Li4Ho3Sn4 [Immm], (011) face by RPBE => DFT-RPBE adsorption energy E_ads of C 2.53 eV